Simulation summary

Al4N3P (P-6m2)
functional: r2SCAN+D3(BJ)
cell volume per atom: 18.0 Å^3/atom